{"formula": "Co (0001), bare", "case": "trimethylaluminium adsorbed, simulation cell cross-section 0.84 nm²", "xc": "r2SCAN+rVV10", "remark": "a lower, reacted state exists; the adsorbed molecule has a nearly broken bond", "minimum interatomic distance between Al of the adsorbed molecule and Co of the substrate surface [angstrom]": 2.45, "minimum interatomic distance between C of the adsorbed molecule and Co of the substrate surface [angstrom]": 2.11, "percentage elongation of the most stretched Al-C bond of the adsorbate [%]": 27}